DFT results

La4Ge3 (I-43d, cubic) by HSE => mass density 6.18 g/cm^3, E_compound − E_competing phases -45 meV/atom
ZnSnSb2(213) surface (I-42d, tetragonal) by r²SCAN (remark: may be polar) => surface energy σ 0.59 J m⁻²
Ge(TeO3)2 (P21/c, monoclinic) by r²SCAN => κL along a at 300 K (BTE, r2SCAN) 11.19 W m⁻¹ K⁻¹, lattice thermal cond. κ_latt ∥ b (T = 300 K, r2SCAN, Boltzmann eq.) 4.55 W m⁻¹ K⁻¹, lattice thermal conductivity κL in the c direction at 300 K from the phonon BTE with the r2SCAN functional 7.32 W m⁻¹ K⁻¹, phonon mean free path at 50% cumulative lattice thermal conductivity at 300 K (BTE, r2SCAN) 59.4 nm, isotopically pure average lattice thermal conductivity at 300 K (r2SCAN, BTE) 7.45 W m⁻¹ K⁻¹, four-phonon (4ph) share of scattering among the phonons responsible for heat transport at 300 K from the Peierls–Boltzmann equation in r2SCAN 6.0 %
CoIn (P6/mmm), gap: HSE06 by PBEsol, with independent particles => layer thickness d (OD = 3, λ = 193 nm) 52 nm, index of refraction of the film at 193 nm 1.19, film extinction coefficient at 193 nm 2.14
CaZr4O9 (P4/n, tetragonal) by HSE => magnetization M 0.00 Bohr magnetons per atom
ScTi4N5 (C2/m, monoclinic) by anisotropic Eliashberg theory in PBEsol => superconducting critical temperature Tc (anisotropic Migdal–Eliashberg) 4.4 K
Co(IO3)2 (P21, monoclinic) by r2SCAN+U => ΔEf -0.64 eV/atom [experimental value: Co(IO3)2 (phase not stated): formation enthalpy -520.2 kJ/mol, or -0.5991 eV/atom (298.15 K)]
chalcopyrite LiInTe2 (I-42d) by derived from AMSET without the carriers' screening of phonons (r2SCAN's bands fitted to HSE06's, with spin-orbit coupling), and from the phonons' Boltzmann equation (r2SCAN+rVV10) => ZT_max (n-type, T = 600 K, κph scaled from 300 K) 0.155
Ge5Se6 (C2/m) by r2SCAN+rVV10 => modulus of rigidity (G) 26 GPa, modulus of elasticity 67 GPa
β-Zr2N2S by HSE => computed minimum direct band gap 2.64 eV
Y4AlN3 (P63/mmc, hexagonal) by r2SCAN, with independent particles => film extinction coefficient at 365 nm 1.20, index of refraction of the film at 365 nm 2.13
Ca2ZnO3 (Cmc21, orthorhombic) by r²SCAN => volume per atom 14.7 Å³/atom
Mn6RuRh (P4/mmm, tetragonal) by r²SCAN => magnetization M 1.04 Bohr magnetons per atom
AgCdCr4Se8 (F-43m, cubic) by r²SCAN => bulk modulus 72 GPa
Y2Zn15Ga2(21-31) surface (R-3m, rhombohedral) by r²SCAN => surface energy σ 1.14 J m⁻²
LaY5Cu4 (P4/mmm, tetragonal) by r²SCAN => ΔEf -0.16 eV/atom